DFT results

formula & space group & case & method & remark & result & lab value \\
\hline
InGa2AsSb2 & P3m1 & -3% biaxial strain in the (10-10) plane & GGA-PBEsol & - & lowest zone-center optical phonon frequency (negative if imaginary) 28.17 cm⁻¹ & - \\
AlB2-type vanadium diboride & - & - & PET-MAD-S 1.6 (machine-learned potential) & - & lowest zone-center optical phonon frequency (negative if imaginary) 461.6 cm⁻¹ & - \\
Ba-Mg-Pt-In compound BaMgPt2In & I-4m2 & - & PET-MAD-S 1.6 (machine-learned potential) & - & lowest zone-center optical phonon frequency (negative if imaginary) 82.93 cm⁻¹ & - \\
CaS2 (calcium disulfide) & I4/mcm & - & PET-OMAD-S (machine-learned potential) & - & lowest zone-center optical phonon frequency (negative if imaginary) 97.08 cm⁻¹; mean κ_lat (T = 300 K) 6.453 W/mK; κ_L perpendicular to c at 300 K 6.886 W/mK; c-axis phonon thermal conductivity κ_ph at T = 300 K 5.588 W/mK; mean κ_lat of the monoisotopic crystal at T = 300 K 6.562 W/mK & - \\
GaBNSb & P3m1 & - & PET-OMat-S (machine-learned potential) & - & lowest zone-center optical phonon frequency (negative if imaginary) 71.18 cm⁻¹ & - \\
CsRbLi2Te2 & P4mm & - & r2SCAN+D3(BJ)-ATM & - & lowest zone-center optical phonon frequency (negative if imaginary) 53.31 cm⁻¹; mean electronic dielectric constant ε_∞ 4.212; long-wavelength refractive index n_∞ averaged over polarisation directions 2.052; double refraction (n_e − n_o) -0.080 & - \\
ZrGe (zirconium monogermanide) & Cmcm & (001) plane strained biaxially by -1.5% & PET-OMAD-S (machine-learned potential) & - & lowest zone-center optical phonon frequency (negative if imaginary) 111.8 cm⁻¹ & - \\
Cd3HgSn4S4 (cadmium mercury tin sulfide) & Cm & +2% strain along [001], no Poisson relaxation & GGA-PBEsol & - & lowest zone-center optical phonon frequency (negative if imaginary) 26.12 cm⁻¹ & - \\
LiNbO3-type MgTiO3 & R3c & +1% uniaxial strain along [11-20] & r2SCAN meta-GGA & - & lowest zone-center optical phonon frequency (negative if imaginary) 247.2 cm⁻¹; mean electronic dielectric constant ε_∞ 4.694; long-wavelength refractive index n_∞ averaged over polarisation directions 2.167 & unstrained MgTiO3 (geikielite (hexagonal), R-3): refractive index 2.19 (mean index) \\
SrCuP (strontium copper phosphide) & F-43m & - & MACE-MPA-0+D3(BJ) (machine-learned potential) & - & lowest zone-center optical phonon frequency (negative if imaginary) 89.48 cm⁻¹ & - \\
chalcopyrite copper indium telluride & - & biaxially strained by -1.5% in the (110) plane, cell otherwise fixed & r2SCAN meta-GGA & - & lowest zone-center optical phonon frequency (negative if imaginary) 48.37 cm⁻¹ & - \\
PtPd2 & Cmcm & -1.5% uniaxial strain along [001] & EAM (force field) & - & lowest zone-center optical phonon frequency (negative if imaginary) 98.86 cm⁻¹ & - \\
Ag-Cu-Ga compound AgCu2Ga & P4/mmm & - & r2SCAN meta-GGA & doubtful: differences from other cells or methods may come from unequal k-meshes, smearings or other settings & lowest zone-center optical phonon frequency (negative if imaginary) 78.77 cm⁻¹ & - \\
HfS2 (hafnium disulfide) & Pnma & - & PET-MAD-S 1.6+D3(BJ) (machine-learned potential) & - & lowest zone-center optical phonon frequency (negative if imaginary) 58.35 cm⁻¹ & - \\
Mg3Zn4O7 (magnesium zinc oxide) & R3m & - & rigid-ion Morse (force field) & - & lowest zone-center optical phonon frequency (negative if imaginary) 41.76 cm⁻¹ & - \\
Ti2Si3 & Fdd2 & - & GGA-PBEsol & - & lowest zone-center optical phonon frequency (negative if imaginary) 117.2 cm⁻¹; electron-phonon coupling constant λ 0.545; mean free path l_e of conduction electrons at 300 K 3.529 nm & - \\
Mg2Zn2S3Te & P3m1 & external pressure of 2 GPa & GGA-PBEsol & - & lowest zone-center optical phonon frequency (negative if imaginary) 31.03 cm⁻¹ & - \\
In2Ga3BP6 & Pmm2 & - & GGA-PBEsol & - & lowest zone-center optical phonon frequency (negative if imaginary) 48.49 cm⁻¹ & - \\
MgCuZn2Se4 & I-42m & on the lattice of MgAgZn2Se4 & r2SCAN meta-GGA & - & lowest zone-center optical phonon frequency (negative if imaginary) 77.12 cm⁻¹ & - \\
LiCaRuGa3 & R3m & +1.5% biaxial strain in the (0001) plane, other dimensions held & HSE06 hybrid DFT & - & lowest zone-center optical phonon frequency (negative if imaginary) 112.2 cm⁻¹ & - \\
Mg6CdZnS8 & P4/mmm & - & MACE-MPA-0 (machine-learned potential) & - & lowest zone-center optical phonon frequency (negative if imaginary) -53.69 cm⁻¹ & - \\
K2PbGeBr6 & R3 & - & r2SCAN meta-GGA & - & lowest zone-center optical phonon frequency (negative if imaginary) 35.26 cm⁻¹ & - \\
Sr2LaNbO6 (strontium lanthanum niobium oxide) & C2/m & in the Ba2LaNbO6 lattice & r2SCAN meta-GGA & - & lowest zone-center optical phonon frequency (negative if imaginary) 19.51 cm⁻¹; mean electronic dielectric constant ε_∞ 4.268; long-wavelength refractive index n_∞ averaged over polarisation directions 2.066 & - \\
Ga4AlP4Sb & Imm2 & (001) plane strained biaxially by -2% & GFN1-xTB (tight binding) & - & lowest zone-center optical phonon frequency (negative if imaginary) 30.54 cm⁻¹ & - \\
GeSe (germanium selenide) & P3m1 & - & DFT-LDA & - & lowest zone-center optical phonon frequency (negative if imaginary) 178.7 cm⁻¹ & - \\
Ag2TlGaO4 (silver thallium gallium oxide) & P-3m1 & - & GGA-PBEsol & - & lowest zone-center optical phonon frequency (negative if imaginary) 22.78 cm⁻¹ & - \\
V-Ir-Rh compound VIr2Rh & P4/mmm & biaxially strained by +2% in the (110) plane, cell otherwise fixed & HSE06 hybrid DFT & - & lowest zone-center optical phonon frequency (negative if imaginary) 15.60 cm⁻¹ & - \\
Cu2HgSiSe4 & I-42m & -3% biaxial strain in the (001) plane & PET-OMAD-S (machine-learned potential) & - & lowest zone-center optical phonon frequency (negative if imaginary) 32.54 cm⁻¹ & - \\
Al2PSb & P3m1 & (0001) plane strained biaxially by +2% & r2SCAN meta-GGA & - & lowest zone-center optical phonon frequency (negative if imaginary) 76.90 cm⁻¹ & - \\
InGaAl2N4 (indium gallium aluminum nitride) & R-3m & external pressure of 20 GPa & r2SCAN meta-GGA & - & lowest zone-center optical phonon frequency (negative if imaginary) 119.0 cm⁻¹; mean κ_lat (T = 300 K) 24.11 W/mK; κ_L perpendicular to c at 300 K 27.03 W/mK; c-axis phonon thermal conductivity κ_ph at T = 300 K 18.27 W/mK; mean κ_lat of the monoisotopic crystal at T = 300 K 24.32 W/mK & - \\
ZrTi2CdIn2 & I4/mmm & - & r2SCAN meta-GGA & - & lowest zone-center optical phonon frequency (negative if imaginary) 74.42 cm⁻¹ & - \\
TlHHfF6 & P1 & - & SevenNet-0 (machine-learned potential) & - & lowest zone-center optical phonon frequency (negative if imaginary) 29.04 cm⁻¹ & - \\